Computed values

1. Sr2CdO3 (C2/c): r2SCAN density ρ 5.47 g/cm3, energy above the convex hull of competing phases 110 meV per atom, E_coh per atom 4.49 eV/atom
2. Ga₄GeSb₂Se (I-42m, tetragonal): HSE06+D3 average volume per atom 25 A^3/atom